alpha-Al2O3 [R-3c], Hf on Al's site next to Hf on Al's site, charge 0, spin 1, about Ci symmetry, nucleus: O with 2 Al at 1.77 to 1.86 Å and 2 Hf at 2.07 to 2.11 Å, 2.07 Å from the atom with the most spin, mean of 2 alike
functional: r²SCAN on HSE06 geometries
remark: the ground state is unsure; the sign means little, as η is near 1
oxygen-17 quadrupole coupling constant (QCC): -1.80 MHz